Compound & Symmetry & System & Method & Remark & Surface energy γ [J/m2] \\
\hline
TiHfSi$_4$(010) & Amm2 & 3.6 Å slab & PBEsol & - & 2.24 \\
Cd$_2$SSe(11-20) & R-3m & 8.0 Å slab & PW91 & - & 0.53 \\
Pb$_2$SSe(11-20) & P3m1 & 6.3 Å slab & PET-MAD-S 1.6 (machine-learned potential) & - & 0.46 \\
Ta2GaAl & Pmmm & (110) surface, 7.0 Å film & PBE & doubtful: it includes the strain energy of another functional's geometry & 1.72 \\